Calculations on GaIn4B2P7 (Imm2, #44) with r²SCAN yield a theoretical density of 4.494 g/cm³, a ⟨dNN⟩ of 2.259 angstrom, an a-axis lattice constant of 3.814 angstrom, a lattice constant b of 27.26 angstrom, a c-axis lattice parameter of 5.455 angstrom and an average distance from the P site to its first coordination shell of 2.330 angstrom.

Calculations on C6H4F4Br2Bi2 (P-1) with HSE06+D3 yield a theoretical density of 3.584 g/cm³, a ⟨dNN⟩ of 1.385 angstrom, an a-axis lattice constant of 6.260 angstrom, a lattice constant b of 7.009 angstrom, a c-axis lattice parameter of 9.068 angstrom and an avg. NN distance at the Bi site (2 neighbors) of 2.151 angstrom.

Calculations on BiCu2CeO2Se2 (P4mm, #99) with GGA-PBEsol yield a theoretical density of 8.253 g/cm³, a ⟨dNN⟩ of 2.397 angstrom, an a-axis lattice constant of 3.924 angstrom, a c-axis lattice parameter of 8.705 angstrom and an avg. NN distance at the Ce site (4 neighbors) of 2.335 angstrom.

With r²SCAN, we obtain for CuAgNiSn2 (P3m1) a theoretical density of 8.812 g/cm³, a ⟨dNN⟩ of 2.645 angstrom, an a-axis lattice constant of 4.311 angstrom, a c-axis lattice parameter of 5.473 angstrom and an avg. NN distance at the Ag site (11 neighbors) of 2.899 angstrom.

Calculations on In4Nb2Ca (I4/mmm, #139) with r²SCAN yield a theoretical density of 7.294 g/cm³, a ⟨dNN⟩ of 2.982 angstrom, an a-axis lattice constant of 7.355 angstrom, a c-axis lattice parameter of 5.767 angstrom and an avg. NN distance at the Nb site (10 neighbors) of 2.985 angstrom.

In the lab, Si (α) shows a density of 2.33 g/cm³ (298 K). Calculations on body-centered cubic Si (Im-3m, #229) with r²SCAN yield a theoretical density of 3.302 g/cm³, a ⟨dNN⟩ of 2.637 angstrom, an a-axis lattice constant of 3.045 angstrom and an avg. NN distance at the Si site (8 neighbors) of 2.637 angstrom.

Calculations on Al2Cu2SSe3 (P1, #1) with r²SCAN yield a theoretical density of 4.506 g/cm³, a ⟨dNN⟩ of 2.337 angstrom, an a-axis lattice constant of 6.698 angstrom, a lattice constant b of 6.699 angstrom, a c-axis lattice parameter of 7.805 angstrom and an avg. NN distance at the Al site (4 neighbors) of 2.367 angstrom.

In experiments on NbSe2 (P63/mmc), the density is 6.3 g/cm³. Calculations on NbSe2 (P4_2/mnm, #136) with r²SCAN yield a theoretical density of 5.909 g/cm³, a ⟨dNN⟩ of 2.548 angstrom, an a-axis lattice constant of 6.356 angstrom, a c-axis lattice parameter of 3.490 angstrom and an avg. NN distance at the Se site (3 neighbors) of 2.578 angstrom.

Calculations on FeMnNbSc (P4_2/mmc, #131) with GGA-PBEsol yield a theoretical density of 7.322 g/cm³ and a ⟨dNN⟩ of 2.636 angstrom.

With r²SCAN, we obtain for WV3P4 (Pm) a theoretical density of 7.001 g/cm³, a ⟨dNN⟩ of 2.357 angstrom, an a-axis lattice constant of 5.544 angstrom, a lattice constant b of 3.210 angstrom, a c-axis lattice parameter of 6.138 angstrom and a conventional unit cell angle β of 90.06 °.

Calculations on Cu7Co5 (Cmmm, #65) with GGA-PBEsol yield a theoretical density of 9.365 g/cm³, a ⟨dNN⟩ of 2.473 angstrom, an a-axis lattice constant of 5.002 angstrom, a lattice constant b of 14.93 angstrom, a c-axis lattice parameter of 3.511 angstrom and an avg. NN distance at the Co site (12 neighbors) of 2.488 angstrom.

Calculations on PbLi2I4 (Imma, #74) with GGA-PBEsol yield a theoretical density of 5.013 g/cm³, a ⟨dNN⟩ of 3.034 angstrom, an a-axis lattice constant of 8.713 angstrom, a lattice constant b of 12.26 angstrom, a c-axis lattice parameter of 9.043 angstrom and an avg. NN distance at the Li site (6 neighbors) of 3.071 angstrom.

Calculations on CuPtCo4 (Pmm2, #25) with GGA-PBEsol yield a theoretical density of 11.93 g/cm³, a ⟨dNN⟩ of 2.421 angstrom, an a-axis lattice constant of 2.579 angstrom, a lattice constant b of 3.472 angstrom, a c-axis lattice parameter of 7.683 angstrom and an avg. NN distance at the Cu site (12 neighbors) of 2.574 angstrom.

Calculations on CoHfC2 (P4/nmm, #129) with r²SCAN yield a theoretical density of 11.01 g/cm³, a ⟨dNN⟩ of 1.771 angstrom, an a-axis lattice constant of 3.325 angstrom, a c-axis lattice parameter of 7.133 angstrom and an avg. NN distance at the Hf site (5 neighbors) of 2.323 angstrom.

With GGA-PBEsol, we obtain for Pb2FeMn (P4/mmm, #123) a theoretical density of 11.23 g/cm³, a ⟨dNN⟩ of 2.942 angstrom, an a-axis lattice constant of 4.605 angstrom, a c-axis lattice parameter of 3.663 angstrom and an avg. NN distance at the Pb site (8 neighbors) of 2.942 angstrom.

Calculations on MnUBa2S6 (Fm-3m, #225) (+0.5% uniaxial strain along [110]) with GGA-PBEsol yield a theoretical density of 5.301 g/cm³, a ⟨dNN⟩ of 2.626 angstrom, a shortest bond length from U to its first coordination sphere of 2.516 angstrom, a longest U–X distance (X = first-shell neighbor) of 2.519 angstrom and a mean lateral strain ε_lat of -0.157 %.

With r²SCAN, we obtain for Cs4TlSb3 (Pmm2) a theoretical density of 4.654 g/cm³, a ⟨dNN⟩ of 3.452 angstrom, an a-axis lattice constant of 4.688 angstrom, a lattice constant b of 6.007 angstrom, a c-axis lattice parameter of 13.95 angstrom and an avg. NN distance at the Sb site (2 neighbors) of 2.935 angstrom.

Calculations on CdLi2SiS2Se2 (C2, #5) with HSE06 yield a theoretical density of 3.529 g/cm³, a ⟨dNN⟩ of 2.295 angstrom, an a-axis lattice constant of 12.49 angstrom, a lattice constant b of 5.616 angstrom, a c-axis lattice parameter of 5.604 angstrom and a conventional unit cell angle β of 115.7 °.

Calculations on Ni2MgSi3 (I4/mmm, #139) with r²SCAN yield a theoretical density of 4.411 g/cm³, a ⟨dNN⟩ of 2.349 angstrom, an a-axis lattice constant of 3.822 angstrom, a c-axis lattice parameter of 23.29 angstrom and an avg. NN distance at the Mg site (16 neighbors) of 2.966 angstrom.

With HSE06+D3, we obtain for C6H9BrN2Se2 (C2/c, #15) a theoretical density of 2.341 g/cm³, a ⟨dNN⟩ of 1.280 angstrom, an a-axis lattice constant of 21.69 angstrom, a lattice constant b of 7.877 angstrom, a c-axis lattice parameter of 11.54 angstrom and a conventional unit cell angle β of 93.10 °.

Calculations on Pt5CrP (P4/mmm, #123) (spins alternating (110) planes) with GGA-PBEsol yield a theoretical density of 16.92 g/cm³ and a ⟨dNN⟩ of 2.521 angstrom.

Calculations on NiFeHfSi2 (Cccm, #66) with r²SCAN yield a theoretical density of 8.730 g/cm³, a ⟨dNN⟩ of 2.344 angstrom, an a-axis lattice constant of 5.255 angstrom, a lattice constant b of 9.409 angstrom, a c-axis lattice parameter of 5.373 angstrom and an avg. NN distance at the Fe site (4 neighbors) of 2.211 angstrom.

With r2SCAN+D3(BJ), we obtain for Mo3TaS8 (Imm2, #44) a theoretical density of 5.512 g/cm³, a ⟨dNN⟩ of 2.411 angstrom, an a-axis lattice constant of 3.213 angstrom, a lattice constant b of 24.42 angstrom, a c-axis lattice parameter of 5.569 angstrom and an avg. NN distance at the Ta site (6 neighbors) of 2.434 angstrom.

Calculations on Al2Ga2BSb5 (R3m, #160) with r²SCAN yield a theoretical density of 4.988 g/cm³, a ⟨dNN⟩ of 2.548 angstrom, an a-axis lattice constant of 4.239 angstrom, a c-axis lattice parameter of 52.18 angstrom and an average distance from the Sb site to its first coordination shell of 2.599 angstrom.

Calculations on CoSCl (C2/m, #12) with rev-vdW-DF2 yield a theoretical density of 4.003 g/cm³, a ⟨dNN⟩ of 2.239 angstrom, an a-axis lattice constant of 11.23 angstrom, a lattice constant b of 3.231 angstrom, a c-axis lattice parameter of 5.872 angstrom and a conventional unit cell angle β of 99.91 °.

With r²SCAN, we obtain for Mo12IrRh3 (Fm-3) a theoretical density of 11.22 g/cm³, a ⟨dNN⟩ of 2.554 angstrom, an a-axis lattice constant of 9.928 angstrom and an avg. NN distance at the Rh site (12 neighbors) of 2.774 angstrom.

Calculations on AlGa2As2P (Imm2, #44) with r²SCAN yield a theoretical density of 4.378 g/cm³, a ⟨dNN⟩ of 2.398 angstrom, an a-axis lattice constant of 3.963 angstrom, a lattice constant b of 11.88 angstrom, a c-axis lattice parameter of 5.594 angstrom and an avg. NN distance at the As site (4 neighbors) of 2.449 angstrom.

With r²SCAN, we obtain for Mg3LiHg2 (P4/mmm) a theoretical density of 6.639 g/cm³, a ⟨dNN⟩ of 2.942 angstrom, an a-axis lattice constant of 3.526 angstrom, a c-axis lattice parameter of 9.675 angstrom and an avg. NN distance at the Hg site (14 neighbors) of 3.169 angstrom.

Calculations on IrLa2CaO6 (R-3, #148) with GGA-PBEsol yield a theoretical density of 7.457 g/cm³, a ⟨dNN⟩ of 2.100 angstrom, an a-axis lattice constant of 5.902 angstrom, a c-axis lattice parameter of 13.42 angstrom and an avg. NN distance at the Ir site (6 neighbors) of 2.002 angstrom.

With GGA-PBEsol, we obtain for Ni6Pd2Pt (C2/m, #12) a theoretical density of 11.73 g/cm³, a ⟨dNN⟩ of 2.524 angstrom, an a-axis lattice constant of 8.132 angstrom, a lattice constant b of 3.627 angstrom, a c-axis lattice parameter of 7.711 angstrom and a conventional unit cell angle β of 108.8 °.

With GGA-PBEsol, we obtain for SnNi2Pd (P4/mmm, #123) a theoretical density of 10.47 g/cm³, a ⟨dNN⟩ of 2.663 angstrom, an a-axis lattice constant of 3.835 angstrom, a c-axis lattice parameter of 3.695 angstrom and an avg. NN distance at the Pd site (12 neighbors) of 2.679 angstrom.

With r²SCAN, we obtain for Fe3Ge (Pm-3m) (+3% biaxial strain in the (001) plane) a theoretical density of 7.974 g/cm³, a ⟨dNN⟩ of 2.577 angstrom, a shortest bond length from Ge to its first coordination sphere of 2.577 angstrom, a longest Ge–X distance (X = first-shell neighbor) of 2.669 angstrom and an out-of-plane strain normal to (001) of -4.245 %.